| crystal | space group | system | method | remark | result |
|---|---|---|---|---|---|
| ZrSiC2 | R3m | (11-20) surface, 9.9 Å film | DFT-LDA | - | electron affinity 3.17 eV |
| (111)-oriented fcc Ir surface | Fm3̄m | film thickness 4.5 Å | DFT-LDA | doubtful: it includes the strain energy of another functional's geometry | surface energy 2.91 J/m2 |